First-principles data

TaNb3AsBi3 in Pmm2, -2.4% uniaxial strain parallel to [010]
functional: MACE-MPA-0 (machine-learned potential)
remark: without LO-TO splitting
top zone-centre optical mode: 205 cm⁻¹

Nb5RuCN5 in P3m1
functional: HSE06 hybrid DFT
remark: doubtful: it includes the strain energy of another functional's geometry
enthalpy of formation: -0.68 eV per atom

K2Cd2SSe2 in C2/m
functional: RS-DDH
calculated smallest valence-to-conduction band gap at the same k-point: 2.842 eV

W3Ti in Pm-3n
functional: DFT (PBEsol)
density of states within about 0.2 eV of the Fermi energy: 1.072 states/eV per atom
Voigt–Reuss–Hill shear modulus: 98.88 GPa
VRH-averaged elastic modulus E: 263.4 GPa
elastic modulus C11: 508.4 GPa
elastic modulus C12: 137.7 GPa
elastic modulus C44: 63.12 GPa

YRu2GeSi in I4mm, biaxial ε∥ = +1%, (001) plane
functional: r2SCAN meta-GGA
strain perpendicular to the (001) plane: -0.834 %

MgMoIr2 in P4/mmm
functional: BLYP
mean atomic volume: 15.8 Å³ per atom

RhPtNi2Ge2 in P4mm
functional: DFT (PBEsol)
density of states within about 0.2 eV of the Fermi energy: 0.428 states/eV per atom
Voigt–Reuss–Hill shear modulus: 59.66 GPa
VRH-averaged elastic modulus E: 163.8 GPa
elastic modulus C11: 258.7 GPa
elastic modulus C12: 195.0 GPa
elastic modulus C13: 172.7 GPa

Sc2TiGaO in P4/mmm
functional: r2SCAN meta-GGA
mean atomic volume: 15.6 Å³ per atom

Ca4Zn in I4/m, with the lattice vectors of Sr4Zn
functional: DFT (PBEsol)
remark: without LO-TO splitting
top zone-centre optical mode: 123 cm⁻¹

LaMoNAs in P4/nmm
functional: r2SCAN meta-GGA
mean atomic volume: 17.8 Å³ per atom

ZrGaTl2 in I4/mmm
functional: DFT (PBEsol)
lowest q = 0 optical phonon frequency ν_opt (minus sign if imaginary): 48.18 cm⁻¹

Ca2PdNiZn in Imm2
functional: vdW-DF3-opt1
density of states within about 0.2 eV of the Fermi energy: 0.460 states/eV per atom

TaSiP in P4/nmm
functional: DFT (PBEsol)
remark: without LO-TO splitting
top zone-centre optical mode: 474 cm⁻¹

Be3MgSeTe3 in R3m
functional: DFT (PBEsol)
mean atomic volume: 23.1 Å³ per atom

TaW3CN3 in Pmm2
functional: r2SCAN meta-GGA
room-temperature resistivity: 28.7 μΩ·cm

SrYAg2 in P4/mmm, with the lattice vectors of SrCaAg2
functional: r2SCAN meta-GGA
average nearest-neighbour interatomic distance: 3.188 Å
⟨dNN⟩ (Y site, 8-fold coordination): 3.112 Å